Simulation summary

YVO4 in Cmcm, Pb substituting for Y, 1 in 6 | r2SCAN+rVV10 | net magnetic moment of the simulation cell (spin only): 1 Bohr magnetons | largest on-site spin moment: 0.201 Bohr magnetons
BiGaO3 (bismuth gallium oxide) in Pcca, bismuth-site zinc (Zn(Bi)), 1 out of 8 | SevenNet-0 (machine-learned potential) | substitution energy E_sub: 0.74 eV
Sc5SiS5 in C2/m, scandium-site hafnium (Hf(Sc)) (site 1 of 3), 1 out of 20 | HISS | mean density of states in a window of roughly ±0.4 eV centred on EF: 0.188 states/eV per atom
CaNi2Pd2Ga6 in Amm2 | PET-OMat-S (machine-learned potential) | isotropic aggregate VS: 1.953 km s⁻¹ | Debye characteristic temperature from elastic data: 258.3 K
ZnCdMnNbO6 in P1 | r2SCAN | longitudinal wave velocity of the polycrystalline aggregate: 6.212 km s⁻¹ | isotropic aggregate VS: 3.301 km s⁻¹ | Debye characteristic temperature from elastic data: 489.3 K
RhPtGe2 (rhodium platinum germanide) in Pmn2_1 | r2SCAN | mean density of states in a window of roughly ±0.2 eV centred on EF: 0.165 states/eV per atom
CoSeBr in Pmmn, neutral Co-on-Se antisite, 24-atom cell | LDA | mean density of states in a window of roughly ±0.4 eV centred on EF: 0.762 states/eV per atom | degree of spin polarisation around EF: -11.19 % | net magnetic moment of the simulation cell (spin only): 2.69 Bohr magnetons | largest on-site spin moment: 1.625 Bohr magnetons
LaBrI2 in Cmcm | rVV10 | compression modulus: 22 GPa
intermetallic LaPdCuSn2(100) slab in P2_1/m, slab thickness = 9.1 Å | LDA | work function φ: 4.30 eV
SrPdSb (strontium palladium antimonide) in P-6m2, (11-20)-oriented surface, slab thickness = 9.1 Å | HSE06 | calculated bandgap: 0.00 eV
ordered Sn1.5Si1.5N4 in Cc | revPBE0 | volume per atom: 13.4 A^3/atom
Sr2Cu4SnGe3 in P-4m2, neutral Cu-on-Sn antisite, 40-atom cell | optPBE-vdW | mean density of states in a window of roughly ±0.4 eV centred on EF: 0.418 states/eV per atom
Ga5Al3As6Sb2 in Pm, Se substituting for Sb (next to 1 Al and 3 Ga), 1 in 4 | r2SCAN (remark: doubtful) | substitution energy E_sub: -0.07 eV
Pd3Au3Ag3InSn5 in R3 | r2SCAN | crystal density: 10.48 g/cm^3 | nearest-neighbor distance averaged over all atoms: 2.738 angstrom | average distance between Sn and its 6 nearest neighbours: 2.818 angstrom | average distance between In and its 6 nearest neighbours: 2.922 angstrom
InGaNAs in Pmc21, (110) surface, 9.9 Å film | r2SCAN | valence band maximum below the vacuum level: 5.33 eV
Pt2Si in P31m, Zn substituting for Pt (4-fold site), 1 in 18 | PBEsol | lattice constant a: 6.542 angstrom | c: 3.512 angstrom | average bond length at the dopant site (4 nearest neighbors): 2.546 angstrom | relative change in volume per atom: -0.017 %